Q: What does LDA give for Zn substituting for Mg in MgSc2SnO6 (R3) (1 in 4) (remark: doubtful: it includes the strain energy of another functional's geometry)?
A: The energy of substitution is 3.07 eV.

Task: estimate the mBEEF result for Sn incorporated on the Al sublattice (Sn_Al) in AlCuPt₂ (I4/mmm, #139) (1 out of 8) (remark: doubtful: it includes the strain energy of another functional's geometry).
Answer: energy of substitution 1.86 eV

Task: estimate the GGA-PBEsol result for Ga incorporated on the Al sublattice (Ga_Al) in Al₂Ru₃Nb (P4/mmm, #123) (1 out of 8).
Answer: energy of substitution 0.60 eV

Task: estimate the r²SCAN result for Sb incorporated on the Te sublattice (Sb_Te) in Ca₂TeF₂ (I4/mmm, #139) (1 out of 5).
Answer: lattice parameter along the a axis 3.935 angstrom, cell parameter along the c axis 12.64 angstrom, average bond length at the dopant site (20 nearest neighbors) 3.625 angstrom and change in average atomic volume 0.368 %